First-principles data

compound; space group; case; expt.; functional; remark; result
PbSrZr₂O₆; P4/mmm; -; -; DFT-PBEsol; -; volume 14.2 Å³ per atom
Zr₄Al₂CN; P-31m; -; -; BLYP; doubtful: it includes the strain energy of another functional's geometry; energy relative to the P-3m1 order -15.72 meV/atom
HfZrO₄; P-4m2; +3% axial strain in the [110] direction; -; DFT-PBE; -; mean transverse strain -0.520 %
HgS; P3₁21; at 4 GPa; HgS (cinnabar (alpha), P3121) at ambient pressure: band gap 2.1 eV (direct); DFT (LDA); -; computed band gap 0.00 eV
SnGeS₂; -; ultrathin sheet, fixed SnGeSe₂ cell; -; PBE0@PBE; -; electron affinity 3.23 eV
WMoCo₆; P-6m2; -; -; EAM (force field); without LO-TO splitting; top optical phonon 293 cm⁻¹
LaBiIn₂O₆; P-3m1; -1.6% (0001) biaxial strain; -; DFT-PBEsol; -; "hole mass (harmonic mean over directions) 1.889 m_e; energy relative to the unstrained cell 4.821 meV/atom; mean in-plane stress, positive in tension -3.152 GPa"
Sn₅MgO₆; P4mm; at 4 GPa; -; HSE06@PBE; -; computed smallest direct gap 1.949 eV